Simulation summary

We ran r²SCAN on Au1 N2 Re1 [P6̄m2] and found that its shear modulus is 114 GPa and its Young's modulus is 299 GPa.
When O6 P2 Tc1 [C2/c] is calculated with r²SCAN, the shear modulus is 25 GPa and the Young's modulus is 63 GPa.
We ran r²SCAN on Ge1 Sr4 Te2 [I4̄2d] and found that its shear modulus is 19 GPa and its Young's modulus is 48 GPa.
When Al1 Pt2 Sr2 [C2/c] is calculated with r²SCAN, the shear modulus is 33 GPa and the Young's modulus is 87 GPa.